DFT results

1. ordered Zn₀.₅Cd₀.₅S (#115): DFT (PBEsol) mixing energy relative to CdS and ZnS in the F-43m structure 15.85 meV atom⁻¹
2. ZnCd3S4 (P-43m): MACE-MPA-0 (machine-learned potential) mixing energy relative to CdS and ZnS in the F-43m structure 10.41 meV atom⁻¹